scandium sesquioxide (R-3c), neutral vacancy on the O sublattice, 40-atom supercell by DFT (LDA) -> theoretical widest gap near the Fermi level 3.164 eV, theoretical gap between filled and empty levels 0.929 eV [measured: undoped Sc2O3 (bixbyite, Ia-3): band gap 6.3 eV]
AlInScN<sub>3</sub> (P3m1), neutral vacancy on the Al sublattice, 24-atom host supercell, chemical potentials taken from the elemental phases by DFT (PBE) (remark: doubtful: it includes the strain energy of another functional's geometry) -> formation energy 7.23 eV
manganese ditelluride (Pa-3), Bi-on-Te substitution, substitution level 1/16 by DFT (PBE) (remark: not the ground state) -> density of states within about 0.4 eV of the Fermi level 0.787 states/eV per atom, spin polarisation near the Fermi level -32.92 %, net spin moment of the cell 24.39 μB, largest spin moment on one atom 3.313 μB
GaInN<sub>2</sub> (P3m1), +1% biaxial strain in the (0001) plane, indexed on the ordered cell by DFT (PBEsol) -> lattice constant a 3.388 Å, lattice constant c 5.456 Å
TaMoSe4 (P-6m2), Sb substituting for Ta, 1 in 4 by DFT (LDA) (remark: doubtful: it includes the strain energy of another functional's geometry) -> substitution energy 3.84 eV
NiCoFe(11-20) surface (P3m1), 10.0-Å-thick slab by PET-OMat-S (machine-learned potential) -> surface energy 2.19 J/m2
ZrLa<sub>2</sub>BaO<sub>6</sub>(001) surface (P2<sub>1</sub>/c), 6.0-Å-thick slab by DFT (PBEsol) -> surface energy 0.83 J/m2
PtPdSi (I-4m2), Au substituting for Pt, 1 in 8 by MS2 -> density of states within about 0.4 eV of the Fermi level 0.424 states/eV per atom